First-principles data

Within ωB97M-V//ωB97X-D3(BJ), the gas-phase dissociative ionization e⁻ + EtC≡CEt → CH3CH2CCCH2CH2⁺ (rearranged) + H + 2 e⁻ (parent molecule: 3-hexyne) is found to have a thermodynamic threshold (T = 0 K) of 10.78 eV.